formula  symmetry  case  method  remark  result
4H-SiC  -  antisite C on the Si sublattice next to antisite C on the Si sublattice, 4H polytype, charge +2, C1 symmetry, local vibrational mode: the 3rd highest of 4 found about its light atoms  r2SCAN  the structure may be metastable in r2SCAN; the structure changed as it relaxed; further local modes may be missing; may lie within the host's longitudinal optical band  share of the mode's kinetic energy (on the defect's C with the longer distance to its nearest C) 0.52; maximum single-atom fractional contribution to the kinetic energy of the mode among the 3 carbon atoms 1.53 Å from the defect's carbon atom 0.14; weight in the mode's kinetic energy distribution (KED) of a single C at 1.53 Å from the defect C, 2nd highest of 3 such atoms 0.09; fraction of the mode's kinetic energy on one C atom 1.53 Å from the defect C (3rd largest among 3 such atoms) 0.09; angle of the motion from the c axis (for the defect's C with the longer distance to its nearest C) 19 degrees
h-BN  P63/mmc  vacancy of N next to interstitial H, at the measured lattice, charge 0, Cs symmetry, local vibrational mode: the only one, mainly a stretch of B-H  r2SCAN  -  fraction of the mode's kinetic energy localized on the defect's H atom 0.92; kinetic energy fraction of the mode localized on a B neighbor at 1.18 Å from the defect H 0.08; angle of the mode eigenvector to the crystallographic c axis at the defect's hydrogen atom 45 °
Si  -  substitutional Ge next to a H interstitial defect, charge +1, nearly C3v symmetry, local vibrational mode: the only one, an asymmetric Si-H-Ge stretch  r2SCAN  the structure may be metastable in r2SCAN  fraction of the mode's kinetic energy localized on the defect's H atom 0.99; angular deviation from ⟨111⟩ of the motion of the hydrogen atom in the defect 0 °
α-Al2O3  R-3c, #167  F at the O position next to a H interstitial defect, charge 0, C1 symmetry, local vibrational mode: the highest of 3  r2SCAN  -  fraction of the mode's kinetic energy localized on the defect's H atom 0.97; angle of the mode eigenvector to the crystallographic c axis at the defect's hydrogen atom 41 °
β-Si3N4  P63/m  interstitial Si, charge +3, Cs symmetry, local vibrational mode: the 2nd highest of 2 found about its light atoms, mostly of atoms other than the defect's Si, in a phonon gap  r2SCAN  further local modes may be missing; may lie within the host's longitudinal optical band  squared amplitude of the normalized mass-weighted eigenvector on a N atom close to the defect 0.28; fraction of the mode's kinetic energy on an N atom 1.94 Å from the defect's Si (larger fraction of 2 such atoms) 0.18; mode kinetic energy fraction on N at 1.94 Å from the defect Si atom (lower value of 2 such neighbors) 0.17; modal kinetic energy fraction (one Si at 2.46 Å from the defect Si) 0.04
bixbyite Sc2O3  -  N at the O position next to a H interstitial defect, charge 0, C1 symmetry, local vibrational mode: the 2nd highest of 2, a bend or wag of H across its bond to N  r2SCAN  -  fraction of the mode's kinetic energy localized on the defect's H atom 0.95; angular deviation from ⟨111⟩ of the motion of the hydrogen atom in the defect 26 °
alpha-quartz SiO2  P3221, #154  C at the Si position next to N at the O position, charge -1, C1 symmetry, local vibrational mode: the 4th highest of 4, mostly of atoms other than the defect's N and C, in a phonon gap  r2SCAN  the structure may be metastable in r2SCAN  fraction of the mode's kinetic energy on one O atom 1.45 Å from the defect C atom 0.34; squared amplitude of the normalized mass-weighted eigenvector on a nearby Si atom (larger value of 2 such atoms) 0.20; fraction of the mode's kinetic energy on one O atom 1.46 Å from the defect C atom 0.18; normalised kinetic energy distribution (KED) weight of the Si atom contributing less to the mode out of 2 nearby 0.14; fraction of the mode's kinetic energy localized on the defect's C atom 0.06
GaN  -  B at the Ga position next to F at the N position, charge 0, C3v symmetry, local vibrational mode: the 3rd highest of 5  r2SCAN  may lie within the host's longitudinal optical band  fraction of the mode's kinetic energy on an N atom 1.61 Å from the defect's B (larger fraction of 2 such atoms) 0.26; mode kinetic energy fraction on N at 1.61 Å from the defect B atom (lower value of 2 such neighbors) 0.24; fraction of the mode's kinetic energy localized on the defect's F atom 0.15; fraction of the mode's kinetic energy localized on the defect's B atom 0.13; fraction of the mode's kinetic energy on one N atom 1.62 Å from the defect B atom 0.10